DFT results

crystal, space group, case, method, remark, result
clean Co(0001), -, "C atom (in C2H6Si; bonded to 3 H and Si; one of 2 alike) of reacted SiMe3Cl (split into C2H6Si (on Co), CH3 (on Co) and Cl (on Co)), coverage 1.19 per nm²", r²SCAN+rVV10, other products may be lower, bond length C-H 1.09 Å; bond length C-Si 1.89 Å; height above the adsorbate-free surface's top heavy atom 3.4 Å
monoclinic hafnia, P2_1/c, "C at the O position, threefold O site, charge -2, no free-carrier scattering, 1e20 defects/cm³, averaged over directions", PBEsol (partly with r²SCAN force constants) + T-matrix and Boltzmann transport, the same calculation in r2SCAN missed its lab check on dopants that give free carriers; the defect's scattering is probably a little low; the host's anharmonic force constants fit less well than usual, lattice thermal conductivity at 200 K 16.3 W/(m K); lattice thermal conductivity at 400 K 8.32 W/(m K); lattice thermal conductivity at 600 K 5.79 W/(m K)